Relaxed structures from a DFT study of Li on Al's site next to Li on Al's site in AlN (P63mc)

They can include metastable forms, forms that only their symmetry keeps from distorting, and reference structures, such as a clean host or a free molecule. Many lattices were held, and may come from another functional. Learned potentials proposed many of the starting structures, and made any amorphous part.

A supercell with the defect (78 Al, 2 Li and 80 N atoms, charge -1, net moment 1 μB), relaxed in HSE06:
160
Lattice="-12.4285 0 0 6.2142 -5.3817 9.9579 -1.5536 13.4542 0" pbc="T T T"
Al -12.572 1.758 0.031
Al -6.267 1.771 0.001
Al -3.211 1.864 0.024
Al -10.853 4.448 0.008
Al -9.313 7.148 0
Al -10.821 9.885 0
Al -4.649 9.894 0
Al -6.202 12.572 0
Al -3.161 12.721 0.025
Li -9.135 1.875 0.113
Al -1.515 9.591 0.097
Li -12.123 12.495 0.211
N -7.754 -0.911 1.915
N -4.645 -0.895 1.903
N -1.55 -0.886 1.897
N -6.222 1.793 1.916
N -3.127 1.807 1.922
N -0.013 1.781 1.904
N -10.887 4.488 1.915
N -7.771 4.484 1.908
N -4.666 4.485 1.891
N -1.554 4.483 1.891
N -9.323 7.169 1.903
N -6.207 7.18 1.898
N -3.095 7.189 1.876
N -0.002 7.188 1.893
N -10.867 9.862 1.906
N -7.76 9.863 1.898
N -4.65 9.876 1.891
N -1.552 9.88 1.894
N -10.864 -0.902 2.085
N -9.344 1.787 2.062
Al -10.861 0.882 2.53
Al -7.8 0.894 2.487
Al -4.679 0.901 2.5
Al -1.567 0.909 2.515
Al -9.327 3.563 2.491
Al -6.227 3.583 2.486
Al -3.113 3.597 2.494
Al 0.004 3.581 2.491
Al -10.877 6.273 2.487
Al -7.769 6.269 2.472
Al -4.65 6.274 2.46
Al -1.547 6.277 2.481
Al -9.317 8.97 2.477
Al -6.21 8.978 2.475
Al -3.123 8.973 2.505
Al 0.03 8.977 2.509
Al -10.871 11.672 2.514
Al -7.766 11.665 2.484
Al -4.656 11.666 2.499
Al -1.529 11.698 2.512
N -4.629 6.266 4.339
N -9.302 -1.802 4.427
N -6.206 -1.797 4.387
N -3.109 -1.8 4.396
N -0.03 -1.809 4.409
N -7.753 0.886 4.42
N -4.66 0.895 4.4
N -1.563 0.895 4.404
N -9.315 3.621 4.427
N -6.216 3.594 4.399
N -3.1 3.587 4.39
N -0.004 3.589 4.395
N -7.766 6.288 4.376
N -1.546 6.279 4.376
N 1.544 6.287 4.387
N -9.328 8.974 4.375
N -6.21 8.977 4.371
N -3.116 8.969 4.386
N -0.012 8.974 4.392
N 1.527 0.912 4.453
Al 1.545 -0.9 4.949
Al -9.321 1.799 4.942
Al -9.328 7.187 4.948
Al -6.177 7.164 4.892
Al -7.759 -0.901 4.99
Al -4.662 -0.901 4.986
Al -1.562 -0.903 5.002
Al -6.215 1.792 4.982
Al -3.112 1.793 4.989
Al -0.011 1.797 5.003
Al -7.763 4.502 4.979
Al -4.652 4.484 4.97
Al -1.553 4.488 4.984
Al 1.55 4.492 4.979
Al -3.099 7.171 4.976
Al -0.005 7.181 4.986
Al -7.775 9.867 4.955
Al -4.666 9.864 5.004
Al -1.568 9.867 5
Al 1.548 9.871 4.984
N -6.137 7.133 6.744
N -9.327 7.2 6.844
N -3.085 7.17 6.847
N -6.233 -3.599 6.855
N -3.148 -3.619 6.915
N -0.02 -3.589 6.878
N 3.077 -3.581 6.873
N -7.764 -0.904 6.898
N -4.672 -0.907 6.875
N -1.567 -0.906 6.885
N 1.539 -0.895 6.872
N -6.21 1.803 6.888
N -3.108 1.785 6.886
N -0.014 1.803 6.899
N 3.116 1.81 6.879
N -7.753 4.539 6.924
N -4.644 4.466 6.858
N -1.549 4.486 6.882
N 1.555 4.497 6.888
N 0.006 7.181 6.884
Al -7.709 6.379 7.34
Al 1.551 0.9 7.44
Al 3.116 3.606 7.438
Al -6.252 8.874 7.364
Al -6.209 -1.812 7.466
Al -3.121 -1.81 7.525
Al -0.013 -1.799 7.473
Al 3.088 -1.785 7.458
Al -7.764 0.898 7.453
Al -4.658 0.882 7.473
Al -1.559 0.883 7.486
Al -6.191 3.601 7.452
Al -3.099 3.58 7.477
Al 0 3.595 7.475
Al -4.618 6.263 7.482
Al -1.552 6.284 7.485
Al 1.566 6.296 7.457
Al -3.119 8.949 7.525
Al -0.027 8.978 7.483
Al 3.068 8.995 7.472
N -7.653 7.151 9.123
N -6.964 8.367 9.113
N -4.514 6.192 9.312
N -1.478 -4.564 9.351
N 1.53 -4.474 9.378
N 4.488 -4.373 9.369
N -6.208 -1.848 9.372
N -0.009 -1.796 9.373
N -3.12 -1.709 9.354
N 3.079 -1.748 9.365
N -4.666 0.885 9.373
N -1.535 0.9 9.381
N 1.55 0.911 9.355
N 4.671 0.898 9.365
N -3.079 3.547 9.375
N -6.183 3.58 9.363
N 0.03 3.597 9.375
N 3.128 3.607 9.357
N -1.49 6.252 9.375
N 1.618 6.301 9.364
Al 1.522 -0.884 9.948
Al 4.66 -0.91 9.946
Al 3.1 1.766 9.938
Al -3.087 7.164 9.95
Al -1.584 -0.917 9.954
Al -6.187 1.76 9.954
Al 0.001 1.802 9.951
Al -1.542 4.479 9.954

A supercell with the defect (78 Al, 2 Li and 80 N atoms, charge -1, net moment 3 μB), relaxed in HSE06:
160
Lattice="-12.4285 0 0 6.2142 -5.3817 9.9579 -1.5536 13.4542 0" pbc="T T T"
Al -7.759 4.488 0.003
Al -1.561 4.494 -0.001
Al -12.419 7.161 -0.001
Al -9.313 7.16 0.003
Al -6.214 7.178 0
N -7.754 -0.892 1.906
N -4.661 -0.89 1.9
N -1.565 -0.885 1.902
N -9.308 1.807 1.905
N -6.214 1.795 1.898
N -3.112 1.8 1.902
N -0.01 1.811 1.909
N -10.872 4.481 1.9
N -7.759 4.489 1.901
N -4.661 4.481 1.895
N -1.559 4.488 1.902
N -9.313 7.163 1.903
N -6.213 7.175 1.904
N -3.107 7.168 1.895
N 0.004 7.165 1.903
N -10.865 9.845 1.907
N -1.55 9.845 1.902
N -7.767 9.869 1.895
N -4.656 9.87 1.894
N -10.873 -0.897 2.134
Al -7.765 0.901 2.492
Al -4.663 0.902 2.49
Al -1.555 0.909 2.489
Al -10.873 0.96 2.481
Al -9.312 3.598 2.495
Al -6.213 3.587 2.494
Al -3.108 3.591 2.492
Al -0.003 3.601 2.492
Al -10.868 6.274 2.496
Al -7.766 6.275 2.506
Al -4.657 6.272 2.479
Al -1.551 6.279 2.49
Al -9.311 8.956 2.491
Al -6.213 8.977 2.474
Al -3.112 8.959 2.482
Al 0.01 8.959 2.492
Al -10.822 11.627 2.481
Al -1.608 11.627 2.483
Al -7.761 11.662 2.487
Al -4.669 11.664 2.483
N -9.315 -1.796 4.388
N -6.211 -1.79 4.387
N -3.106 -1.791 4.383
N -0.005 -1.799 4.386
N -7.765 0.902 4.393
N -4.658 0.897 4.39
N -1.553 0.9 4.39
N 1.553 0.906 4.388
N -9.321 3.593 4.387
N -6.207 3.586 4.383
N -3.103 3.588 4.39
N 0 3.595 4.393
N -7.762 6.28 4.408
N -4.652 6.273 4.373
N -1.551 6.279 4.388
N 1.557 6.277 4.387
N -9.315 8.972 4.382
N -6.212 8.981 4.37
N -3.108 8.967 4.382
N 0.003 8.966 4.392
Al -6.207 7.18 4.925
Al -7.763 -0.892 4.979
Al -4.66 -0.897 4.981
Al -1.557 -0.893 4.977
Al 1.555 -0.895 4.966
Al -9.315 1.804 4.986
Al -6.211 1.799 4.989
Al -3.108 1.795 4.98
Al -0.002 1.801 4.979
Al -7.761 4.48 5.03
Al -4.662 4.481 4.982
Al -1.553 4.487 4.985
Al 1.561 4.49 4.988
Al -9.32 7.18 5.028
Al -3.106 7.172 4.976
Al 0.007 7.17 4.986
Al -7.77 9.867 4.978
Al -4.66 9.868 4.973
Al -1.552 9.856 4.98
Al 1.561 9.859 4.986
N -5.99 7.305 6.819
N -6.225 -3.572 6.87
N -3.094 -3.575 6.866
N -0.003 -3.59 6.876
N 3.094 -3.562 6.88
N -7.772 -0.891 6.876
N -4.655 -0.906 6.88
N -1.549 -0.896 6.873
N 1.544 -0.895 6.868
N -6.196 1.768 6.883
N -3.101 1.783 6.878
N -0.002 1.796 6.878
N 3.094 1.777 6.88
N -7.752 4.373 6.871
N -4.652 4.462 6.873
N -1.555 4.481 6.885
N 1.553 4.485 6.885
N -9.404 7.242 6.87
N -3.098 7.176 6.868
N -0.017 7.175 6.879
Li -7.84 6.231 7.414
Al -6.222 -1.786 7.475
Al -3.099 -1.788 7.477
Al 0 -1.798 7.464
Al 3.102 -1.783 7.464
Al -7.767 0.905 7.464
Al -4.653 0.887 7.473
Al -1.548 0.896 7.469
Al 1.549 0.895 7.465
Al -6.223 3.579 7.471
Al -3.104 3.574 7.478
Al 0.007 3.593 7.471
Al 3.127 3.592 7.461
Al -4.598 6.224 7.533
Al -1.549 6.276 7.479
Al 1.57 6.295 7.463
Al -3.111 8.965 7.473
Al 0.004 8.969 7.464
Al 3.098 8.966 7.469
Al -6.222 9.055 7.529
N -1.552 -4.484 9.37
N 1.551 -4.477 9.368
N 4.646 -4.458 9.378
N -4.669 -4.349 9.364
N -6.232 -1.767 9.372
N -3.087 -1.775 9.372
N 0.001 -1.796 9.365
N 3.1 -1.781 9.367
N -4.651 0.885 9.373
N -1.542 0.894 9.367
N 1.545 0.89 9.369
N 4.658 0.9 9.368
N -6.2 3.56 9.379
N -3.092 3.555 9.374
N 0.001 3.588 9.373
N 3.091 3.561 9.369
N -4.555 6.202 9.368
N -1.54 6.281 9.374
N 1.529 6.283 9.37
N 4.551 6.213 9.491
Li -6.186 7.194 9.638
Al 3.1 1.783 9.95
Al 4.661 4.426 9.945
Al 1.56 4.491 9.946
Al 3.062 7.204 9.946
Al -6.211 -3.577 9.955
Al -3.118 -3.587 9.955
Al -0.006 -3.59 9.955
Al 3.1 -3.574 9.955
Al -4.658 -0.908 9.956
Al 1.548 -0.899 9.955
Al -4.651 4.478 9.957
Al -1.558 4.486 9.95
Al -3.119 7.164 9.955
Al -0.007 7.181 9.954
